DFT results

compound; space group; system; functional; remark; result
Bi2 Ni1 Ru1 Zr2; I-42d; free holes; HSE06 + spin-orbit coupling; -; "Seebeck coefficient at 900 K (doping 1e+18 per cm³) 92 μV/K; Seebeck coefficient at 900 K (doping 1e+19 per cm³) 440 μV/K; Seebeck coefficient at 900 K (doping 1e+20 per cm³) 308 μV/K; Seebeck coefficient at 900 K (doping 1e+21 per cm³) 158 μV/K"
SrAlSi5O2N7; P1; electrons; HSE06 + spin-orbit coupling; -; "Seebeck coefficient at 900 K (doping 1e+18 per cm³) -539 μV/K; Seebeck coefficient at 900 K (doping 1e+19 per cm³) -342 μV/K; Seebeck coefficient at 900 K (doping 1e+20 per cm³) -160 μV/K"
fluorite-type SrCl2; Fm-3m; holes; HSE06 + spin-orbit coupling; -; "Seebeck coefficient at 900 K (doping 1e+18 per cm³) 812 μV/K; Seebeck coefficient at 900 K (doping 1e+19 per cm³) 614 μV/K; Seebeck coefficient at 900 K (doping 1e+20 per cm³) 417 μV/K; Seebeck coefficient at 900 K (doping 1e+21 per cm³) 227 μV/K"
Ca2 O7 Ta2; Cmc21; mobile electrons; r2SCAN + spin-orbit coupling; -; "Seebeck coefficient at 900 K (doping 1e+18 per cm³) -614 μV/K; Seebeck coefficient at 900 K (doping 1e+19 per cm³) -417 μV/K; Seebeck coefficient at 900 K (doping 1e+20 per cm³) -223 μV/K; Seebeck coefficient at 900 K (doping 1e+21 per cm³) -80 μV/K"
Ge1 Nb1 Rh1; Pnma; free holes; r2SCAN + spin-orbit coupling; The undoped crystal's own electrons and holes change the coefficient by 10 μV/K or more up to 10²¹ per cm³ at 300 K, up to 10²¹ at 600 K and up to 10²¹ at 900 K, and the second set's often at heavier doping and lower temperature too. Those values hang on the overlap, and on giving electrons and holes the same relaxation time. HSE06 gives these bands no gap; "Seebeck coefficient at 900 K (doping 1e+18 per cm³) 13 μV/K; Seebeck coefficient at 900 K (doping 1e+19 per cm³) 13 μV/K; Seebeck coefficient at 900 K (doping 1e+20 per cm³) 15 μV/K; Seebeck coefficient at 900 K (doping 1e+21 per cm³) 30 μV/K"
As2 La1; P21/c; free holes; HSE06 + spin-orbit coupling; -; "Seebeck coefficient at 900 K (doping 1e+18 per cm³) -1 μV/K; Seebeck coefficient at 900 K (doping 1e+19 per cm³) 151 μV/K; Seebeck coefficient at 900 K (doping 1e+20 per cm³) 210 μV/K; Seebeck coefficient at 900 K (doping 1e+21 per cm³) 82 μV/K"
BaP10; Cmc21; holes; r2SCAN + spin-orbit coupling; -; "Seebeck coefficient at 900 K (doping 1e+18 per cm³) 720 μV/K; Seebeck coefficient at 900 K (doping 1e+19 per cm³) 529 μV/K; Seebeck coefficient at 900 K (doping 1e+20 per cm³) 333 μV/K; Seebeck coefficient at 900 K (doping 1e+21 per cm³) 153 μV/K"
scheelite-type CaSeO4; -; free holes; HSE06 + spin-orbit coupling; The holes are so heavy that they may hop rather than move in bands, which the calculation assumes; "Seebeck coefficient at 900 K (doping 1e+18 per cm³) 895 μV/K; Seebeck coefficient at 900 K (doping 1e+19 per cm³) 696 μV/K; Seebeck coefficient at 900 K (doping 1e+20 per cm³) 498 μV/K; Seebeck coefficient at 900 K (doping 1e+21 per cm³) 300 μV/K"
Ba2 Bi1 Lu1 O6; R-3; free holes; r2SCAN + spin-orbit coupling; -; "Seebeck coefficient at 900 K (doping 1e+18 per cm³) 838 μV/K; Seebeck coefficient at 900 K (doping 1e+19 per cm³) 640 μV/K; Seebeck coefficient at 900 K (doping 1e+20 per cm³) 442 μV/K; Seebeck coefficient at 900 K (doping 1e+21 per cm³) 243 μV/K"
RbZn4P3; P4/mmm; holes; r2SCAN + spin-orbit coupling; The undoped crystal's own electrons and holes change the coefficient by 10 μV/K or more up to 10¹⁹ per cm³ at 600 K and up to 10²⁰ at 900 K, and the second set's often at heavier doping and lower temperature too. Those values, of which some even have their sign reversed, hang on the gap, and on giving electrons and holes the same relaxation time. r2SCAN usually makes a gap too narrow. HSE06 gives these bands a gap of 0.96 eV; "Seebeck coefficient at 900 K (doping 1e+18 per cm³) -110 μV/K; Seebeck coefficient at 900 K (doping 1e+19 per cm³) 86 μV/K; Seebeck coefficient at 900 K (doping 1e+20 per cm³) 312 μV/K; Seebeck coefficient at 900 K (doping 1e+21 per cm³) 137 μV/K"
O5 Ta2; C2; mobile electrons; HSE06 + spin-orbit coupling; -; "Seebeck coefficient at 900 K (doping 1e+18 per cm³) -750 μV/K; Seebeck coefficient at 900 K (doping 1e+19 per cm³) -552 μV/K; Seebeck coefficient at 900 K (doping 1e+20 per cm³) -356 μV/K; Seebeck coefficient at 900 K (doping 1e+21 per cm³) -176 μV/K"
Cl1 H3 Li4 O3; P21/m; mobile electrons; HSE06 + spin-orbit coupling; -; "Seebeck coefficient at 900 K (doping 1e+18 per cm³) -574 μV/K; Seebeck coefficient at 900 K (doping 1e+19 per cm³) -377 μV/K; Seebeck coefficient at 900 K (doping 1e+20 per cm³) -189 μV/K"